Computed values

At the r2SCAN+rVV10 level, the monoclinic CuAl(11-2)/monoclinic As2Se3(010) interface (remark: this method failed a lab check: work of separation) shows a W_sep of 1.03 J m⁻².
According to r2SCAN+rVV10, the trigonal Nd2O2Se(01-11)/orthorhombic Sb2S3(101) interface, coincidence cell 2 has a W_sep of 0.477 J m⁻², a shortest interatomic distance across the interface of 2.06 Å and a potential step due to the interface dipole of -0.564 eV.
At the r2SCAN+rVV10 level, the orthorhombic BaTiO3(010)/cubic GaN(110) interface shows a W_sep of 1.28 J m⁻² and a shortest interatomic distance across the interface of 1.92 Å.
At the DFT-r2SCAN level, Sc3TiN4 (No. 65) shows a modulus of elasticity in shear of 183 GPa and a Young modulus of 436 GPa.
At the r2SCAN+rVV10 level, Im-3m V(110) on Fm-3m Cs2GeF6(110), fit 3 shows a shortest interatomic distance across the interface of 2.15 Å and a potential step due to the interface dipole of 1.76 eV.
At the DFT-r2SCAN level, Ag3Al (No. 221) shows a relative mass increase Δm/m0 for the first Al uptake step of 15.4 %.
At the r2SCAN+rVV10 level, the tetragonal Sr2Nb5O9(001)/hexagonal ZrB2(10-11) interface shows a W_sep of 2.02 J m⁻², a shortest interatomic distance across the interface of 2.23 Å and a CPD of -1.25 eV.
At the r2SCAN+rVV10 level, the bcc V(110)/hexagonal WC(11-20) interface, coincidence cell 4 shows a W_sep of 5.87 J m⁻², a shortest interatomic distance across the interface of 2.09 Å and a CPD of 0.120 eV.